| formula | space group | method | energy of mixing from PbZn3TeSe3 and PbZn3TeS3 in the Pm structure [meV/atom] |
|---|---|---|---|
| PbZn3TeSe2S | #6 | r2SCAN50 | -10.71 |